{"compound": "Sr13Ni2Zn2", "space_group": "Immm", "system": "no spin", "method": "r²SCAN", "formation energy [eV/atom]": 0.0}